Computed values

Ir substituting for Nb in La3NbO7 (Cmcm) (1 in 4) was studied in PBE0, where its calculated energy gap between occupied and unoccupied states equals 2.094 eV, its total spin magnetic moment of the cell equals 2 Bohr magnetons and its maximum atom-resolved spin moment equals 1.046 Bohr magnetons.